First-principles data

Formula	Space group	Case	Theory	Remark	Result
(1̄11)-oriented monoclinic HfO₂ after surface hydroxylation (2.3 × 10¹⁴ terminal and 2.3 × 10¹⁴ bridging OH groups/cm²)	-	N atom (in C4H13N2OSn; bonded to 2 C and Sn, and to Hf of the surface) of the adsorbed product of the step O-Sn(NMe2)3* + H2O → O-Sn(NMe2)2(OH)* + HNMe2 (earlier: Sn(NMe2)4 binds at O-H and loses NMe2 as HNMe2), coverage = 0.76/nm2	r2SCAN ΔSCF on r2SCAN+rVV10 geometries	its lab check passed, but had no case like this; the product may have lower forms	N 1s core ionization energy (relative to the vacuum level of the surface with no adsorbate, calibrated using one experimental peak) 403.48 eV
Hf at the Cu/TaN coincidence phase boundary, (111) plane of Cu against the Ta-terminated (0001) plane of WC-type TaN	-	0.66 nm² of interface per solute atom, surface cell ratio 4:3, relative rotation 30°, residual TaN strain -0.6% / -0.6%	r2SCAN	not checked against measurements; an idealized interface, with no sites tried inside the TaN	segregation energy at the most stable site, relative to a substitutional site in bulk Cu (negative = favorable segregation) -0.16 eV
zinc-blende-type ZnO alloyed with Co at a cation fraction of 8.33%	-	zero stress, one Zn₄₄Co₄O₄₈ special quasirandom structure (SQS)	r2SCAN+rVV10	an electronic state is unsure	cell volume normalized per cation site 23.38 Å3; spin-only net moment per cell, calculation started from ferromagnetic alignment 12.1 μ_B
non-crystalline In–Ga–Zn oxide with [In]:[Ga]:[Zn] = 3:1:2	-	In atom (with a share of the trapped electrons; neighbours O at 2.15, 2.17 and 2.41 Å; nearest metal Zn at 2.99 Å; 1.99 Å from the defect) at an O vacancy holding one H (charge -1; as H on metal; the missing O was bonded to 1 In and 3 Zn; nearest metals Zn at 1.7 Å, Zn at 1.9 Å, In at 2.0 Å, Zn at 2.1 Å and Zn at 3.3 Å)	HSE06 ΔSCF on r2SCAN geometries	not checked against measurements; a learned potential made the glass; it may ionize in a larger cell; metals trap two of the electrons, and in HSE06 such forms are almost never as stable as charge +1; without the cell's charged background, about 0.2 eV higher per unit of positive charge	ΔBE(In 3d) relative to the In mean in the defect-free film -0.80 eV
cuprite Cu₂O	-	Na-for-Cu substitution next to an interstitial H atom, lowest-energy configuration for each charge state	HSE06	the supercell may bias an open shell's anisotropy; it may have changed its form; not checked against measurements	ε(+1/0) − E_VBM at ΔV/V = -1.5% (hydrostatic) 0.975 eV
gaseous Si(SiMe3)F3	-	name: trifluoro(trimethylsilyl)silane	G0W0@ωB97X-D3(BJ)//ωB97X-D3(BJ)	not checked against measurements	IE of occupied level 14, numbered from the top with degenerate levels merged 22.6 eV; IE of occupied level 15, numbered from the top with degenerate levels merged 23.5 eV; IE of occupied level 16, numbered from the top with degenerate levels merged 37.2 eV; IE of occupied level 17, numbered from the top with degenerate levels merged 37.9 eV
α-cristobalite SiO₂(101) slab with single (Q3) silanols at a coverage of 4.9 nm⁻²	-	C atom (in C12H14Hf; bonded to 3 H and C; one of 2 alike) of the adsorbed product of the step O-Hf(MeCp)2(OMe)* + H → O-Hf(MeCp)2* + MeOH (earlier: Hf(MeCp)2Me(OMe) binds at O-H and loses Me as CH4), coverage = 0.61/nm2	PBEsol ΔSCF on r2SCAN+rVV10 geometries	not checked against measurements; the product may have lower forms	core-level C 1s binding-energy shift (relative to C bonded to 3 H and C in gaseous Hf(MeCp)2Me(OMe)) -0.34 eV
β-Ga₂O₃	C2/m	Ca-for-Ga substitution next to a F-for-O substitution, charge +1, spin 1/2, on the O site with 3 Ga at a mean 1.91 Å and the Ga site with 6 O at a mean 2.00 Å, about C1 symmetry, nucleus: O with 3 Ga at 1.84 to 1.97 Å, 2.79 Å from the atom with the most spin	PBEsol on HSE06 geometries	-	a_iso(¹⁷O) -10.7 MHz; anisotropic part b of the ¹⁷O hyperfine interaction (A∥ = a_iso + 2b) -18.3 MHz; nuclear quadrupole coupling constant of ¹⁷O 3.15 MHz; site spin magnetisation (Voronoi-cell integration) 0.117 electrons
hydroxylated rutile SnO₂(110) with surface densities of 4.7 terminal and 4.7 bridging OH per nm²	-	surface O atom (bonded to 2 Sn, and to Al of the adsorbate; 0.7 Å below the adsorbate-free surface's top heavy atom) beside the adsorbed product of the step O-H* + AlMe3 → O-AlMe2* + CH4, coverage = 0.78/nm2	r2SCAN ΔSCF on r2SCAN+rVV10 geometries	its lab check passed, but had no case like this; the product may have lower forms	O 1s core ionization energy (relative to the vacuum level of the surface with no adsorbate, calibrated using one experimental peak) 536.20 eV; O 1s binding energy shift relative to the substrate peak 0.20 eV; O 1s XPS shift due to initial-state effects, measured from the substrate's own peak -0.14 eV; final-state term of ΔE_B(O 1s) relative to the substrate peak 0.34 eV
Rh	Fm-3m	solute Sn on the (111) surface, unreconstructed, with the B step (close-packed, with a triangular microfacet), on the vicinal (332) surface with terraces 12.3 Å wide, one Sn per 8.0 Å of step, relative to Sn in place of a top-layer Rh atom in the terrace's middle	r2SCAN+rVV10 on rescaled PBEsol geometries	not checked against measurements; run without spin, though the metal is nearly magnetic	relative energy of the solute on a step-edge Rh lattice site -0.39 eV; site energy of the solute embedded in the lower terrace in place of a top-layer rhodium atom at the step foot 0.88 eV; site energy as a step-attached adatom (extra Rh atom referenced to the bulk) -0.13 eV; E_site (solute adatom on the terrace, μ_Rh = E_bulk per atom) 0.64 eV
non-crystalline In–Ga–Zn oxide with [In]:[Ga]:[Zn] = 2:1:3	-	O atom (neighbours Zn at 1.94 Å (which has 4 O), Zn at 1.97 Å (4 O), In at 2.08 Å (5 O), Zn at 2.47 Å (5 O); 3.86 Å from the defect) at an O vacancy (charge +2; the missing O was bonded to 1 In and 3 Zn; nearest metals Zn at 1.9 Å, Zn at 2.1 Å, In at 2.5 Å, Zn at 2.6 Å and Zn at 3.1 Å), broadening = 1 eV, energy calibrated to expt. ZnO peak	LAK with a full core hole on r2SCAN geometries	not checked against measurements; a learned potential made the glass	X-ray absorption cross-section σ at O K-edge peak 1 of 3 0.75 Mb; σ_peak (O K-edge, 2nd of 3 peaks) 0.88 Mb; absolute height of the 3rd of 3 oxygen K-edge absorption peaks 0.62 Mb
amorphous In-Ga-Zn oxide (In:Ga:Zn = 3:1:1)	-	O atom (bonded to 3 In, 1 Ga and 1 Zn; 3.99 Å from the defect) at an O vacancy holding one H (charge +1; as H on metal; the missing O was bonded to 4 In; nearest metals In at 2.1 Å, In at 2.3 Å, In at 2.3 Å, In at 2.5 Å and In at 3.1 Å)	r2SCAN	such values missed their lab check; a learned potential made the glass	¹⁷O NMR quadrupolar coupling parameter C_Q 1.35 MHz; asymmetry parameter of the nuclear quadrupole interaction 0.31
interstitial H in amorphous In-Sn oxide (In:Sn = 9:1)	-	-	DD-PBE0	a learned potential made the glass; the activation energy is too high, to judge by measurements on In-Ga-Zn oxides	σ_Em,LR over samples, from the deepest site, q = +1 0.17 eV
transition state of the gas-phase protolysis SiH3N(CH3)2 + CH3CH(CH3)OH → SiH2(N(CH3)2)(OCH(CH3)2) + H2	-	singlet PES	ωB97X-D3(BJ)	-	forming H–H bond length 1.15 angstrom; Mayer bond order (MBO) of the H–H bond being formed 0.38
Ta2C	P-3m1	Na migration by the interstitial mechanism	r2SCAN	-	Bader charge on Na at the saddle point 0.63 e; magnetic moment of Na at the transition state 0 μ_B; relaxation volume ΔV_rel at the transition state 17.8 Å3; minimum Na-Ta distance at the transition state 2.18 angstrom; minimum Na-C distance at the transition state 2.37 angstrom
oxygen vacancy (V_O) close to the interface between amorphous Al₂O₃ and amorphous SiO₂	-	at a depth of 0.5 Å in amorphous SiO₂ from interface 1, with 1 Al and 1 Si nearest neighbors, E_F = E_VBM of a-Al₂O₃, relative to molecular O₂	HISS	one site in one model; a lower state of another sort isn't counted; not checked against measurements	defect formation energy in charge state +2 0.07 eV
non-crystalline In–Ga–Zn oxide with [In]:[Ga]:[Zn] = 1:3:6	-	O atom (bonded to 1 Ga and 2 Zn; 3.39 Å from the defect) at interstitial H (charge -1; as H on metal; nearest metals Zn at 1.6 Å, Zn at 1.7 Å, Zn at 2.8 Å, Zn at 2.8 Å and Ga at 2.9 Å)	r2SCAN	such values missed their lab check; a learned potential made the glass; usually not the lowest form at this charge; includes a lasting rearrangement of the glass	¹⁷O NMR quadrupolar coupling parameter C_Q 3.84 MHz; asymmetry parameter of the nuclear quadrupole interaction 0.09
cubic Y2O3	Ia-3	Hf on Y's site next to a vacancy of Y, charge -1, spin 1/2, on the Y site with 6 O at a mean 2.28 Å and the Y site with 6 O at a mean 2.28 Å, about C1 symmetry, nucleus: O with 3 Y at 2.28 to 2.40 Å, with the most spin	DD-PBE0 on HSE06 geometries	this charge is never the stable one	a_iso(¹⁷O) -41.7 MHz; anisotropic part b of the ¹⁷O hyperfine interaction (A∥ = a_iso + 2b) -128 MHz; nuclear quadrupole coupling constant of ¹⁷O -16.2 MHz; site spin magnetisation (Voronoi-cell integration) 0.898 electrons
bixbyite In₂O₃	Ia3̄	Ru-for-In substitution, In site surrounded by 6 O atoms averaging 2.18 Å away, m_tot(q = +1) = 2 μB, m_tot(q = 0) = 1 μB	HSE06	-	ΔQ (+1/0) 1.42 amu^½ Å; maximum atomic displacement between charge states +1 and 0 0.13 angstrom
iPrOH adsorbed on bare GaAs(110)	-	associative (non-dissociative) adsorption at 0.74 nm⁻²	r2SCAN+rVV10	this method missed its lab check	adsorption energy, defined as E(adsorbate/surface) − E(surface) − E(free adsorbate) -1.15 eV
non-crystalline In–Ga–Zn oxide with [In]:[Ga]:[Zn] = 2:3:1	-	Zn atom (neighbours O at 1.87, 1.93 and 1.99 Å; nearest metal Ga at 3.06 Å; 2.1 Å from the defect) at an O vacancy with one H 3.0 Å away (charge 0; as H on metal; the missing O was bonded to 2 Ga and 1 Zn; the metals nearest to the vacant site are Zn at 2.1 Å, In at 2.1 Å, In at 2.5 Å, Ga at 3.2 Å and Ga at 3.6 Å)	LAK on r2SCAN geometries	a learned potential made the glass; this form is never the stable one in HSE06	site-projected s spin magnetisation (PAW sphere) 0.003 electrons; p-projected spin density integrated over the atomic PAW sphere 0.011 electrons; on-site d spin population (PAW sphere) 0.014 electrons
bilayer of GaSe-type Ga2SSe (Se-Ga-Ga-S from the bottom) on SnS2 midway between AbC AccA and AbC BaaB stacking	-	atomic planes listed from the bottom, A/B/C for anions, layers strained to share one in-plane unit cell	LDA	not checked against measurements	energy relative to AbC AccA stacking 21.56 meV per unit cell; van der Waals gap (distance between facing atomic planes) 3.115 angstrom; electrostatic potential offset between vacuum plateaus (top minus bottom) -132.7 mV
adsorbed niobium cluster of 2 atoms on clean GaN(101̄0)	-	most stable configuration found, no reaction with the surface	rev-vdW-DF2	the same calculation in r2SCAN+rVV10 missed its lab check; the intact adatom is only metastable; rests on an intact structure that is metastable against reacting with the surface	energy per atom to break the cluster up completely into isolated adatoms on the surface -0.01 eV; E_(N−1) + E_1 − E_N (adsorbed clusters and isolated adatom) -0.03 eV
the reaction CoCl2* + Si* → CoCl* + SiCl* on Si-terminated CoSi2(111) precovered with 16.1 Si per nm²	-	1.12 nm² cell	rev-vdW-DF2	this method missed its lab check on clean surfaces' barriers; the barrier may be too low, as DFT didn't follow the whole path; DFT didn't follow the whole path	reverse barrier referenced to the products adsorbed separately 0.32 eV